Within PBEsol, Hf3Si2 (P4/mbm) is found to have a density of 11.19 g/cm³, an energy above competing phases of -23 meV/atom and a states at Fermi level of 0.70 per eV per atom. Experimentally, Hf3Si2 (P4/mbm) has a density of 10.92 g/cm³ (U3Si2 type). Within r²SCAN+rVV10, SiC$_{6}$P$_{2}$H$_{18}$Cl$_{4}$ (P2$_{1}$/c, No. 14) is found to have a density of 1.59 g/cm³, an energy above competing phases of 3 meV/atom and a cohesive energy of 3.83 eV/atom. Within r2SCAN, RhLaGe (I4$_{1}$md, No. 109) (spin-restricted) is found to have a density of 7.69 g/cm³, a cohesive energy of 5.38 eV/atom and a states at Fermi level of 0.549 per eV per atom. Within r²SCAN+rVV10, Suzuki phase CdNa$_{6}$Cl$_{8}$ is found to have a density of 2.58 g/cm³, an energy above competing phases of -3 meV/atom and a cohesive energy of 3.25 eV/atom. Within r2SCAN, Hf$_{2}$K$_{2}$O$_{5}$ (Pnna, No. 52) is found to have a density of 6.33 g/cm³, an energy above competing phases of 5 meV/atom and a cohesive energy of 6.30 eV/atom. Within r2SCAN, Co$_{5}$Fe (P$\bar{3}$m1, No. 164) is found to have a density of 8.73 g/cm³, an energy above competing phases of 9 meV/atom, a cohesive energy of 4.78 eV/atom and a states at Fermi level of 0.76 per eV per atom. Ir$_{3}$Si (I4/mcm, No. 140) was studied in PBEsol, where its density equals 18.48 g/cm³, its energy above competing phases equals -2 meV/atom and its states at Fermi level equals 0.58 per eV per atom. In the lab, it shows a density of 18.52 g/cm³ (SeTl type). BiSb$_{2}$Se$_{2}$ (C2/m, No. 12) was studied in r²SCAN+D4, where its density equals 6.76 g/cm³ and its energy above competing phases equals 94 meV/atom.